Q: What does CCSD(T)//ωB97X-D3(BJ) give for the gas-phase protolysis W(OH)3Cl2 + H2O → W(OH)4Cl + HCl (remark: the same calculation in ωB97M-V missed its lab check on activation energies; a structure keeps a stray imaginary mode; strong spin-orbit coupling is left out; its basis overbinds saddles with such heavy atoms, so the barrier is probably too low)?
A: The ΔH‡ (298 K, doublet path, vs. separated reactants) is 14.8 kJ mol⁻¹.

Task: estimate the PBE0-D3(BJ)//ωB97X-D3(BJ) result for the homogeneous gas-phase protolytic reaction between WBr₅ and H₂O₂ producing W(OOH)Br₄ and HBr (remark: the same calculation in ωB97M-V missed its lab check on activation energies; strong spin-orbit coupling is left out).
Answer: ΔH‡ (298 K, doublet path, vs. separated reactants) 12.2 kJ mol⁻¹

Q: What does ωB97M-V//ωB97X-D3(BJ) give for the gas-phase reaction Hf(MeCp)2(CH3)2 + cyclo[NHSiH2NHSiH2] → Hf(NHSiH2NHSiH2(cyclo[C(CH3)CHCHCHCH]))(MeCp)(CH3)2 (second reactant: a molecular model of a silazane ring of two Si; surface modeled: silicon nitride) (remark: not checked against measurements; a structure keeps a stray imaginary mode; a lower saddle may exist)?
A: The activation enthalpy ΔH‡ at 298 K for the singlet pathway from isolated reactants is 125.4 kJ mol⁻¹.

Task: estimate the PW6B95-D3(BJ)//ωB97X-D3(BJ) result for the bimolecular gas-phase addition step HF + OsO₄ → OsO₃(OH)F (remark: not checked against measurements).
Answer: activation enthalpy ΔH‡ at 298 K for the singlet pathway from isolated reactants 86.1 kJ mol⁻¹

Q: What does PBE0-D3(BJ)//ωB97X-D3(BJ) give for the gas-phase oxidative addition Rh(EtCp) + CH3OH → RhH(CH3O)(EtCp) (remark: the same calculation in ωB97M-V missed its lab check on activation energies)?
A: The activation enthalpy at 298 K relative to the separated reactants on the triplet surface is 26.9 kJ mol⁻¹.

Q: What does PW6B95-D3(BJ)//ωB97X-D3(BJ) give for the gas-phase oxidative addition Mo(CH2CHCHCH2)2 + CH3CH2I → Mo(CH2CHCHCH2)2(C2H5)I (remark: the same calculation in ωB97M-V missed its lab check on activation energies; backside and radical paths weren't searched)?
A: The activation enthalpy at 298 K relative to the separated reactants on the triplet surface is 10.8 kJ mol⁻¹.

Task: estimate the CCSD(T)//ωB97X-D3(BJ) result for the protolysis reaction ZrCl₄(g) + CH₃C(O)OH(g) → Zr(CH₃C(O)O)Cl₃(g) + HCl(g) (remark: the same calculation in ωB97M-V missed its lab check on activation energies; its basis overbinds saddles with such heavy atoms, so the barrier is probably too low).
Answer: activation enthalpy ΔH‡ at 298 K for the singlet pathway from isolated reactants -2.6 kJ mol⁻¹

Q: What does PW6B95-D3(BJ)//ωB97X-D3(BJ) give for the gas-phase ligand exchange Ni(dmap)2 + SiH(CH3)3 → NiH(dmap) + Si(CH3)3(OCH(CH2N(CH3)2)(CH3)) (dmap: 1-dimethylamino-2-propoxide) (remark: not checked against measurements; the saddle lies below the separated products)?
A: The activation enthalpy at 298 K relative to the separated reactants on the triplet surface is 38.2 kJ mol⁻¹.

Task: estimate the PW6B95-D3(BJ)//ωB97X-D3(BJ) result for the gas-phase protolysis Ir(CH2CHCHCH2)Cp + HI → Ir(CH2CHCHCH2)I + CpH (remark: the same calculation in ωB97M-V missed its lab check on activation energies).
Answer: activation enthalpy ΔH‡ at 298 K for the singlet pathway from isolated reactants 94.3 kJ mol⁻¹

Task: estimate the rev-vdW-DF2//PBE0-D3(BJ) result for the gas-phase reaction CF2C(OH)CHC(CF3)OH → CF2CCHC(CF3)O + H2O (remark: the same calculation in ωB97M-V missed its lab check on main-group barriers).
Answer: enthalpy of activation at 298 K for a single step 153.0 kJ mol⁻¹

Q: What does CCSD(T)//ωB97X-D3(BJ) give for the homogeneous gas-phase protolytic reaction between TaH₃(CH₃O)₂ and H₂ producing TaH₄(CH₃O) and CH₃OH (remark: the same calculation in ωB97M-V missed its lab check on activation energies; the saddle lies below the separated products; its basis overbinds saddles with such heavy atoms, so the barrier is probably too low)?
A: The activation enthalpy ΔH‡ at 298 K for the singlet pathway from isolated reactants is 146.8 kJ mol⁻¹.

Q: What does ωB97M-V//ωB97X-D3(BJ) give for the gas-phase protolysis MoCl2I3 + HI → MoClI4 + HCl (remark: this method missed its lab check on activation energies)?
A: The ΔH‡ (298 K, doublet path, vs. separated reactants) is 45.6 kJ mol⁻¹.

Q: What does CCSD(T)//PBE0-D3(BJ) give for the gas-phase reaction NiHBr → Ni + HBr (remark: not checked against measurements; the saddle lies below the separated products; the program warned about an electronic state)?
A: The ΔH‡ (298 K), one step is 176.7 kJ mol⁻¹.

Task: estimate the CCSD(T)//ωB97X-D3(BJ) result for the homogeneous gas-phase protolytic reaction between Sn(CH₃)I₃ and HI producing SnI₄ and CH₄ (remark: the same calculation in ωB97M-V missed its lab check on activation energies; its basis overbinds saddles with such heavy atoms, so the barrier is probably too low).
Answer: activation enthalpy ΔH‡ at 298 K for the singlet pathway from isolated reactants 145.0 kJ mol⁻¹

Task: estimate the r²SCAN-D4//ωB97X-D3(BJ) result for Rh(C₂H₄)₂(acac) + SiH₂Cl₂ → RhH(SiHCl₂)(C₂H₄)₂(acac) (gas phase, oxidative addition) (acac: acetylacetonate) (remark: the same calculation in ωB97M-V missed its lab check on activation energies).
Answer: activation enthalpy ΔH‡ at 298 K for the singlet pathway from isolated reactants 2.4 kJ mol⁻¹

Task: estimate the r²SCAN-D4//ωB97X-D3(BJ) result for the gas-phase abstraction Al(CH3)3 + O → Al(CH2)(CH3)2 + OH (remark: the same calculation in ωB97M-V missed its lab check on activation energies; the saddle lies below the separated products).
Answer: activation enthalpy at 298 K relative to the separated reactants on the triplet surface -155.0 kJ mol⁻¹

Task: estimate the CCSD(T)//ωB97X-D3(BJ) result for the gas-phase protolysis Ni(CH2CHCH2)2 + HBr → Ni(CH2CHCH2)Br + CH3CHCH2 (remark: the same calculation in ωB97M-V missed its lab check on activation energies; a large T1 diagnostic; its basis overbinds saddles with such heavy atoms, so the barrier is probably too low).
Answer: activation enthalpy ΔH‡ at 298 K for the singlet pathway from isolated reactants 12.6 kJ mol⁻¹

Task: estimate the PBE0-D3(BJ)//ωB97X-D3(BJ) result for the gas-phase abstraction B(CH3)3 + O → B(CH2)(CH3)2 + OH (remark: the same calculation in ωB97M-V missed its lab check on activation energies).
Answer: activation enthalpy at 298 K relative to the separated reactants on the triplet surface -5.4 kJ mol⁻¹

Q: What does PW6B95-D3(BJ)//ωB97X-D3(BJ) give for the gas-phase oxidative addition NbHCp2 + H2O → NbH2Cp2(OH) (remark: the same calculation in ωB97M-V missed its lab check on activation energies)?
A: The activation enthalpy ΔH‡ at 298 K for the singlet pathway from isolated reactants is 20.9 kJ mol⁻¹.

Task: estimate the ωB97M-V//ωB97X-D3(BJ) result for the gas-phase oxidative addition of SiH₂Cl₂ to [Ir(acac)(cod)] to give [IrH(SiHCl₂)(acac)(cod)] (acac: acetylacetonate, cod: 1,5-cyclooctadiene) (remark: this method missed its lab check on activation energies).
Answer: activation enthalpy ΔH‡ at 298 K for the singlet pathway from isolated reactants 2.5 kJ mol⁻¹

Q: What does PBE0-D3(BJ)//ωB97X-D3(BJ) give for the gas-phase formation of Hf(SiCl₃)I₃ and SiCl₃I from HfI₄ and Si₂Cl₆ by silylation (remark: not checked against measurements)?
A: The activation enthalpy ΔH‡ at 298 K for the singlet pathway from isolated reactants is 169.9 kJ mol⁻¹.

Q: What does PW6B95-D3(BJ)//ωB97X-D3(BJ) give for the homogeneous gas-phase protolytic reaction between TiBr₂Cl₂ and HCl producing TiBrCl₃ and HBr (remark: the same calculation in ωB97M-V missed its lab check on activation energies)?
A: The activation enthalpy ΔH‡ at 298 K for the singlet pathway from isolated reactants is 51.8 kJ mol⁻¹.

Q: What does ωB97M-V//ωB97X-D3(BJ) give for gas-phase ligand exchange between VCl₄ and SiH₂I₂ to form VCl₃I and SiH₂ClI (remark: not checked against measurements)?
A: The ΔH‡ (298 K, doublet path, vs. separated reactants) is 96.3 kJ mol⁻¹.

Task: estimate the PBE0-D3(BJ)//ωB97X-D3(BJ) result for the homogeneous gas-phase protolytic reaction between Si(CH₃)₂(NH₂)₂ and NH₃ producing Si(CH₃)(NH₂)₃ and CH₄ (remark: the same calculation in ωB97M-V missed its lab check on activation energies).
Answer: activation enthalpy ΔH‡ at 298 K for the singlet pathway from isolated reactants 163.6 kJ mol⁻¹